Simulation summary

Nb$_4$ScZrHf$_2$ (Cmm2), SL with (m, n) = (2, 2)
functional: HSE06
calculated band-gap energy: 0.00 eV

HfZrFeNi (Amm2)
functional: SevenNet-0 (machine-learned potential)
maximum phonon frequency at Γ (simulation cell): 216.4 1/cm

HfTiZr2Ta4Ge4 (P4mm), 1 + 1 superlattice
functional: PBEsol
volume: 17.8 Å³/atom

TiHfO (P2/m), SL with (m, n) = (1, 1)
functional: r2SCAN
volume: 13.7 Å³/atom

ZrNb2Cd (P42/mmc)
functional: r²SCAN+D3(BJ)-ATM
electronic DOS in a window of about ±0.4 eV centered on the Fermi energy: 1.105 states/eV per atom

Sc2Pt2Pd2ZnCd (P-4m2), 1 + 1 superlattice
functional: MACE-MPA-0 (machine-learned potential)
volume: 16.8 Å³/atom

Ga$_2$ZnSe$_2$S$_2$ (Cmm2), SL with (m, n) = (1, 1)
functional: PET-OMAD-S (machine-learned potential)
bulk elastic modulus: 50 GPa

Cu$_3$KRbCsAsP (R3m), SL with (m, n) = (2, 2)
functional: r2SCAN
formation energy per atom: -0.35 eV/atom